DFT results

| Formula | System | Method | Remark | Result |
|---|---|---|---|---|
| amorphous InGaZnO4 | O atom (bonded to 1 In and 3 Zn; 3.80 Å from the defect) at interstitial H (charge -1; as a hydroxyl; nearest metals Zn at 2.4 Å, Ga at 2.4 Å, Zn at 2.7 Å, In at 3.1 Å and In at 3.3 Å) | r2SCAN meta-GGA | such values missed their lab check; a learned potential made the glass; metals trap two of the electrons, and in HSE06 such forms are almost never as stable as charge +1; includes a lasting rearrangement of the glass | ¹⁷O quadrupole coupling C_Q (eQV_zz/h) 2.90 MHz; asymmetry parameter of the nuclear quadrupole interaction 0.53 |
| gas-phase dissociative ionization e⁻ + ZnEt(OEt) → Zn(OEt)⁺ + C2H5 + 2 e⁻ | - | CCSD(T)//ωB97X-D3(BJ) | not checked against measurements | thermochemical threshold at 0 K 11.17 eV |